According to RPBE//rev-vdW-DF2, BH3* + F* → BH2* + HF* on Ir(211) predosed to 12.8 F per nm² (in-plane cell area 1.09 nm²) (remark: the layer rearranges into a higher form than its reference, and a lower one may exist) has an activation energy relative to the separately adsorbed reactants of 1.90 eV.
At the r²SCAN+rVV10//rev-vdW-DF2 level, the reaction Rh(EtCp)(CO)2* + O* → Rh(cyclo[C(CHCH3)CHCHCHCH])(CO)2* + OH* on Rh(111) precovered with 7.6 O per nm² (1.57 nm² cell) (remark: the same calculation in rev-vdW-DF2 missed its lab check on clean surfaces' barriers; the layer rearranges into a higher form than its reference, and a lower one may exist; the layer has a lower arrangement that the search missed; the search may have missed a lower arrangement of the layer; the slab's lower magnetic state isn't used) shows an activation energy relative to the separately adsorbed reactants of 0.76 eV.